Simulation summary

At the GGA-PBEsol level, Ag₂Pd₅Te (I4mm, tetragonal) (-2.4% uniaxial strain along [001]) shows a mean atomic volume of 16.0 Å³/atom.
According to r²SCAN, AuZnBa₆ (I4/mmm, tetragonal) has a mean atomic volume of 48.0 Å³/atom.
At the rev-vdW-DF2 level, SbAlCl₆ (C2/m, monoclinic) shows a mean atomic volume of 29.2 Å³/atom.
At the EAM (force field) level, Au₈Ni (I4/mmm, tetragonal) (+1% uniaxial strain along [100]) shows a mean atomic volume of 16.4 Å³/atom.
According to optB88-vdW, AuLa (Pnma, orthorhombic) has a mean atomic volume of 27.4 Å³/atom.
At the rev-vdW-DF2 level, Pb₅Ba (P6/mmm, hexagonal) shows a mean atomic volume of 34.7 Å³/atom.
At the r²SCAN level, SiGeS₄ (I-4, tetragonal) (-1% biaxial strain in the (100) plane) shows a mean atomic volume of 22.8 Å³/atom.
At the GGA-PBEsol level, Ir5Mn (Pm) (at 4 GPa) shows a mean atomic volume of 13.5 Å³/atom.
At the r²SCAN level, RhIrMnV (Pmmm, orthorhombic) (+3% biaxial strain in the (001) plane) (remark: doubtful) shows a mean atomic volume of 13.9 Å³/atom.
At the SevenNet-l3i5 (machine-learned potential) level, GaAlCu₂Y (I4mm, tetragonal) (at 20 GPa) shows a mean atomic volume of 14.7 Å³/atom.
According to HSE, Ti2WAl2 (C2/m) (at 5 GPa) has a mean atomic volume of 15.4 Å³/atom.
According to PET-OMat-S (machine-learned potential), BiSc₃N (Pm-3m, cubic) has a mean atomic volume of 18.3 Å³/atom.